With AM05, we obtain for LaSc2SbO6 (No. 155) a theoretical smallest direct gap of 1.157 eV.

With HSE06@PBE, we obtain for PbZrO3 (PZO) (No. 62) (+3% uniaxial deformation along [010]) a theoretical smallest direct gap of 3.721 eV.